Computed values

Compound  Case  Functional  Scissile F–C bond length in the transition structure [Å]  TS imag. freq. (lower limit) [cm^-1]
Ge(100) (clean, p(2×2), buckled dimers)  etch step COF2(g) → COF (on 1 Ge) + F (on 1 Ge) (COF2 breaking its C-F bond), cell area 1.28 nm²  r2SCAN+rVV10  1.64  252